Calculated properties

A pair of H atoms occupying interstitial sites in Mo (Im3̄m, #229) (108-site supercell, 2.20 Å apart, sharing 2 host neighbours, each H beside 4 Mo) was studied in PBEsol on rescaled r²SCAN geometries (remark: not checked against measurements), where its binding energy (positive if they attract) equals 0.034 eV.